DFT results

Task: estimate the DD-PBE0 on HSE06 geometries result for Zn at the Ga position (Zn_Ga) in beta-gallium sesquioxide (charge +1, spin 1, on the Ga site with 4 O at a mean 1.84 Å, about Cs symmetry, nucleus: Ga with 4 O at 1.81 to 1.91 Å, 1.91 Å from the atom with the most spin, mean of 2 alike) (remark: the isotropic part lacks core polarization).
Answer: ⁶⁹Ga isotropic hyperfine coupling -31.9 MHz and anisotropic part (A∥ − a_iso)/2 of the ⁶⁹Ga hyperfine interaction 0.43 MHz

Q: What does r2SCAN on HSE06 geometries give for a Ga vacancy (V_Ga) in wurtzite gallium mononitride [#186] (charge -2, spin 1/2, about Cs symmetry, nucleus: Ga with 4 N at 1.94 to 1.96 Å, 4.74 Å from the atom with the most spin, mean of 2 alike) (remark: the isotropic part lacks core polarization; in a test radical the isotropic part was over 25% off the all-electron value)?
A: The ⁶⁹Ga isotropic hyperfine coupling is 3.33 MHz and the anisotropic part (A∥ − a_iso)/2 of the ⁶⁹Ga hyperfine interaction is 2.04 MHz.

Task: estimate the PBEsol on HSE06 geometries result for C at an interstitial site (C_i) in ZB gallium monoarsenide (charge 0, spin 1, about Cs symmetry, nucleus: Ga with 1 C at 1.97 Å and 3 As at 2.43 to 2.54 Å, 1.97 Å from the atom with the most spin, the higher in isotropic coupling's size of 2 such) (remark: the isotropic part lacks core polarization).
Answer: ⁶⁹Ga isotropic hyperfine coupling 103 MHz and anisotropic part (A∥ − a_iso)/2 of the ⁶⁹Ga hyperfine interaction 4.32 MHz

Q: What does r2SCAN on HSE06 geometries give for F at an interstitial site complexed with Si at the Ga position (F_i–Si_Ga) in indium gallium zinc oxide (InGaZnO4) [#10] (Ga and Zn ordered in rows, charge +1, spin 1/2, about C1 symmetry, nucleus: Ga with 4 O at 1.82 to 1.86 Å, 1.82 Å from the atom with the most spin) (remark: a lower, rearranged state exists; the isotropic part lacks core polarization; in a test radical the isotropic part was over 25% off the all-electron value)?
A: The ⁶⁹Ga isotropic hyperfine coupling is -74.9 MHz and the anisotropic part (A∥ − a_iso)/2 of the ⁶⁹Ga hyperfine interaction is -0.89 MHz.

Q: What does DFT-HSE06 give for Ga on In's site in bixbyite In2O3 [Ia-3] (charge +1, spin 1/2, on the In site with 6 O at a mean 2.18 Å, about C1 symmetry, nucleus: Ga with 6 O at 1.97 to 2.13 Å, part of the defect, 2.13 Å from the atom with the most spin) (remark: the isotropic part lacks core polarization)?
A: The ⁶⁹Ga isotropic hyperfine coupling is -45.5 MHz and the anisotropic part (A∥ − a_iso)/2 of the ⁶⁹Ga hyperfine interaction is -0.67 MHz.

Task: estimate the DFT-HSE06 result for a vacancy of P in zinc-blende GaP [F-43m] (charge 0, spin 1/2, about Cs symmetry, nucleus: Ga with 3 P at 2.39 to 2.49 Å, 3.59 Å from the atom with the most spin) (remark: this charge is never the stable one; rough, as it's sensitive to the k-mesh; the isotropic part lacks core polarization).
Answer: ⁶⁹Ga isotropic hyperfine coupling 293 MHz and anisotropic part (A∥ − a_iso)/2 of the ⁶⁹Ga hyperfine interaction 14.7 MHz